Simulation summary

Formula	System	Functional	Remark	Effective correlation energy U_eff at charge state 0 [eV]	Effective correlation energy U_eff at charge state -1 [eV]
SiO$_{2}$/4H-SiC(11$\bar{2}$0) interface with one nearby Si atom replaced by C	a-SiO$_{2}$ side, 2.0 Å from interface 2, local coordination 1 C + 3 O	TASK	one site in one model; includes a wider rearrangement of the stack; not converged with the cell's size; its depth differs with its charge; the same calculation in HSE06 missed its lab check	2.60	-1.22